According to PBEsol + Landauer transport, Cl substituting for Ru at the Σ3 (111)[1-10] symmetric tilt grain boundary in CsCl-type RuAl (solute coverage of 1.62 nm⁻²) (remark: the same calculation in r2SCAN missed its lab check on pure metals' clean boundaries; the functionals differ widely on the added resistance; may not be converged) has a specific resistance added to the clean boundary's of -0.010 fΩ m², a specific resistance of 1.49 fΩ m², a mean electron reflection probability of 67.3 % and a Landauer conductance per area of 0.4521 ×10¹⁵ S/m². According to r2SCAN, an O atom (bonded to 1 In, 1 Ga and 1 Zn; to 1 In, 1 Ga and 2 Zn without the defect; 2.88 Å from the defect) at interstitial H (charge -1; as H on metal; nearest metals Zn at 1.7 Å, Zn at 1.7 Å, Zn at 2.4 Å, Zn at 2.5 Å and Zn at 3.0 Å) in non-crystalline InGaZnO4 formed by cooling at 270 kelvin per picosecond (remark: such values missed their lab check; a learned potential made the glass; usually not the lowest form at this charge) has a quadrupole coupling C_Q of ¹⁷O of -4.44 MHz and a field-gradient asymmetry η of 0.82. According to a collision-limit estimate on CCSD(T)//PBE0-D3(BJ), the gas-phase reaction VBr3 → VBr2 + Br (remark: not checked against measurements; the program warned about an electronic state) has a log10 of an upper bound on the high-pressure rate constant in s⁻¹ (200 °C) of -14.2, a log10 of an upper bound on the high-pressure rate constant in s⁻¹ (300 °C) of -8.9 and a log10 of an upper bound on the high-pressure rate constant in s⁻¹ (400 °C) of -5.3. At the HSE06 ΔSCF on r2SCAN geometries level, an O atom (of a hydroxyl; neighbours Ga at 1.94 Å (which has 5 O), Ga at 2.00 Å (5 O); H at 0.971 Å; 0.97 Å from the defect) at an O vacancy holding two H (charge +2; as one H on metal and a hydroxyl; the missing O was bonded to 1 In, 1 Ga and 2 Zn; nearest metals Ga at 1.7 Å, Zn at 2.1 Å, Zn at 2.3 Å, In at 2.8 Å and Ga at 3.5 Å) in In-Ga-Zn oxide (amorphous, 1:3:2 metal atomic ratio) (remark: a learned potential made the glass; without the cell's charged background, about 0.2 eV higher per unit of positive charge) shows a core-level O 1s binding-energy shift (relative to its element's mean in the defect-free film) of 2.18 eV. At the scalar-relativistic r2SCAN level, an isolated pair of neutral Mg and Mo atoms (lowest electronic state found, relative to the separate atoms) (remark: not checked against measurements) shows an interaction energy (0.2 Å apart) of 9410.4 eV, an interaction energy (0.25 Å apart) of 5796.0 eV, an interaction energy (0.3 Å apart) of 3774.5 eV, an interaction energy (0.35 Å apart) of 2592.3 eV, an interaction energy (0.4 Å apart) of 1861.4 eV and an interaction energy (0.45 Å apart) of 1370.7 eV. According to LAK on r2SCAN geometries, an O atom (bonded to 1 Ga and 2 Zn; 2.98 Å from the defect) at an O vacancy holding one H (charge +1; as H on metal; the missing O was bonded to 2 Ga and 1 Zn; nearest metals Ga at 1.8 Å, Ga at 2.1 Å, Ga at 3.2 Å, Zn at 3.4 Å and Zn at 3.4 Å) in In-Ga-Zn oxide (amorphous, 1:1:2 metal atomic ratio) (remark: such values missed their lab check; a learned potential made the glass; includes a lasting rearrangement of the glass; the sign means little, as η is near 1) has a quadrupole coupling C_Q of ¹⁷O of -4.11 MHz. At the LAK on r2SCAN geometries level, an In atom (neighbours O at 2.05, 2.07 and 2.12 Å; nearest metal Zn at 2.73 Å; 1.63 Å from the defect) with the most spin in its sphere at an O vacancy (charge +1; the missing O was bonded to 1 In and 3 Zn; nearest metals In at 1.6 Å, Zn at 2.0 Å, Zn at 2.2 Å, Zn at 2.6 Å and Zn at 3.0 Å) in In-Ga-Zn oxide (amorphous, 5:1:6 metal atomic ratio) (remark: a learned potential made the glass; this form is never the stable one in HSE06) shows a net s spin on the atom (in its PAW sphere) of 0.092 electrons, a net p spin on the atom (in its PAW sphere) of 0.094 electrons and a net d spin on the atom (in its PAW sphere) of 0.004 electrons. According to ωB97M-V/SMD//B3LYP-D4, the second transition state in the aqueous cleavage of the Si-Si bond of SiH(SiH3)F-SiH3 (a cluster model of silicon) by water (3 further explicit waters, in pure water, associative path; at this point: Si-Si breaks and 2 H transfers) has a Si-Si Wiberg bond order (bond to the leaving group) of 0.11, an intrinsic atomic orbital charge on the central Si of 1.25 e and an intrinsic atomic orbital charge on the leaving Si of -0.21 e.